Computed values

KTlTe2 (space group I4/mcm) by DFT (LDA) -> arithmetic mean of the Voigt and Reuss shear moduli 12.10 GPa, Hill-averaged Young's modulus 30.88 GPa, c11 37.69 GPa, c12 16.73 GPa, c13 12.42 GPa, c33 48.47 GPa
SrCdSn (space group P63mc) by PET-OMat-S (machine-learned potential) -> arithmetic mean of the Voigt and Reuss shear moduli 25.21 GPa, Hill-averaged Young's modulus 61.68 GPa, c11 75.97 GPa, c12 30.36 GPa, c13 21.63 GPa, c33 47.16 GPa